Calculations on Ga3As2Sb (Imm2) with PET-OMat-S (machine-learned potential) yield a volume of 26 Å³/atom.

With PET-OMAD-S (machine-learned potential), we obtain for Y6GaC2Pb (P4/mmm) a volume of 23 Å³/atom.

With r²SCAN, we obtain for VNbHf6N8 (P2/m) (remark: doubtful) a volume of 11 Å³/atom.

With PET-MAD-S 1.6 (machine-learned potential), we obtain for Na4CrSO8 (Amm2) a volume of 13 Å³/atom.